First-principles data

AlGaN2 (P4/mmm) by Hartree-Fock (remark: doubtful: it includes the strain energy of another functional's geometry) → enthalpy of mixing ΔH_mix from the Fm-3m end members AlN and GaN 40.50 meV per atom